Computed values

## a W vacancy near the interface of h-BN on monolayer WSe2, 3.2 Å into the monolayer WSe2 from interface 2, at a site bonded to 6 Se
r2SCAN+rVV10 results
remark: one site in one model; one charge is only metastable; includes a wider rearrangement of the stack; not converged with the cell's size; the same calculation in HSE06 missed its lab check
+1/0 transition energy above the valence-band top of single-layer WSe₂: -0.21 eV

## V_O + 2H defect close to the a-Al₂O₃/1L-WSe₂ interface, in the amorphous Al₂O₃, 1.7 Å away from interface 1
TASK results
remark: one site in one model; one charge is only metastable; the passivant doesn't stay bonded at the defect; a nearby site is lower; a lower state of another sort isn't counted; includes a wider rearrangement of the stack; an unsure charge correction; the same calculation in HSE06 missed its lab check
+4/+2 transition energy above the valence-band top of single-layer WSe₂: -0.49 eV